Calculated properties

Compound, Theory, new Nb–Si bond length in the first product [Å], Mayer bond order of the first product's new niobium–silicon bond, Hirshfeld charge of Nb in the first product [e], d(H–C) of the new bond in the second product [Å], Mayer bond order of the new H-C bond in the second product
gas-phase silylation NbH3Cp2 + SiH4 → NbH3(SiH3)Cp + CpH, ωB97X-D3(BJ), 2.50, 0.96, 0.50, 1.11, 0.92